Calculated properties

formula & space group & system & method & remark & result \\
\hline
Pd2Al3 & P-3m1 & randomly placed Al vacancies, 6.0 per 100 lattice sites, or 10% of the Al sites & DFT (PBEsol) & - & density of states at the Fermi level 0.31 states/(eV atom) \\
vanadium disilicide (VSi$_2$) & P6$_2$22 & free-standing [2-1-10] nanowire (d = 0.46 nm), 6 atoms/cell, cell formula V$_2$Si$_4$ & PBEsol on rescaled r2SCAN geometries & its moments gain little, and may vanish with more k-points & smeared DOS at E$_F$ (Fermi level inside the gap) 0.0800 states/(eV atom) \\
PtAl & P2$_1$3 & unsupported (111) film with a thickness of 1.69 nm, made, asymmetric slab of 24 atomic layers, Pt-terminated top surface cut 0.87 Å above the next Al layer & PBEsol + non-self-consistent spin-orbit coupling on rescaled r2SCAN geometries & - & density of states at the Fermi level 0.271 states/(eV atom) \\
copper dialuminide (CuAl$_2$) & I4/mcm & unsupported (110) film with a thickness of 0.57 nm, made, 5-layer slab, Al-terminated on both sides, outermost Al–Al interlayer spacing 1.35 Å before relaxation, ordered O adlayer on the top surface at 4.9 atoms/nm² & PBEsol on rescaled r2SCAN geometries & - & density of states at the Fermi energy per conductor atom 0.256 states/(eV atom) \\
IrSi & Pnma & randomly placed Ir atoms on Si sites, 12.0 per 100 lattice sites, or 24% of the Si sites & r2SCAN on PBEsol geometries & many defects may have changed form on relaxing; a cell changed shape, which a film might not allow & density of states at the Fermi level 0.51 states/(eV atom) \\
molybdenum (Mo) & Im-3m & random distribution of interstitial carbon, N$_{defects}$/N$_{sites}$ = 6.0/100 & DFT (PBEsol) & - & density of states at the Fermi level 0.67 states/(eV atom) \\
PtSi & Pnma & free-standing 1.08 nm thick (010) film, 6 atomic layers & RPBE on rescaled r2SCAN geometries & - & density of states at the Fermi level 0.374 states/(eV atom) \\
RuAl & Pm-3m & free-standing 0.63 nm thick (110) film, 3 atomic layers & PBEsol + non-self-consistent spin-orbit coupling on rescaled r2SCAN geometries & - & density of states at the Fermi level 0.901 states/(eV atom) \\
IrAl & Pm-3m & random distribution of interstitial nitrogen, 6.1 defects per 100 lattice sites, starting position selected by DFT screening & r2SCAN on PBEsol geometries & the interstitials may not be on their most stable site; many interstitials left their starting site; a cell changed shape, which a film might not allow; not fully relaxed & density of states at the Fermi level 0.19 states/(eV atom) \\
TiSi & Pnma & randomly placed interstitial O atoms, 3.1 per 100 lattice sites & LDA on PBEsol geometries & - & density of states at the Fermi level 0.35 states/(eV atom) \\
scandium trialuminide (Al$_3$Sc) & Pm-3m & unsupported (111) film with a thickness of 1.18 nm, made, slab of 5 atomic layers, ordered N adlayer (3.5 atoms/nm²) on the top surface & PBEsol on rescaled r2SCAN geometries & - & density of states at the Fermi energy per conductor atom 0.376 states/(eV atom) \\
amorphous LiAl & - & melt-quenched & DFT (PBEsol) & a learned potential made the glass & N(E$_F$) 0.29 states/(eV atom); energy above the Fd-3m crystal 0.110 eV/atom \\
nickel disilicide (NiSi$_2$) & Fm-3m & unsupported (110) film with a thickness of 0.76 nm, made, 4-atomic-layer-thick film & RPBE on rescaled r2SCAN geometries & - & density of states at the Fermi level 0.380 states/(eV atom) \\
titanium aluminide (TiAl) & P4/mmm & unsupported (111) film with a thickness of 0.92 nm, made, 4 atomic layers thick, indices refer to the four-atom unit cell & PBEsol on rescaled r2SCAN geometries & functionals differ widely on its moments & density of states at the Fermi level 1.10 states/(eV atom) \\
Al$_2$Lu & Fd-3m & Lu lattice sites left vacant at random, 5.9 defects per 100 lattice sites, i.e. 18% of the Lu sublattice & r2SCAN on PBEsol geometries & - & density of states at the Fermi level 0.45 states/(eV atom) \\
Ru$_2$Al$_3$ & I4/mmm & site-exchange disorder, chemical long-range order 0.75 on a scale from 0 for random to 1 for ordered & r2SCAN on PBEsol geometries & run without spin, though such a defect may be magnetic & density of states at the Fermi level 0.40 states/(eV atom); ΔE per atom with respect to the ideal crystal 0.195 eV per atom \\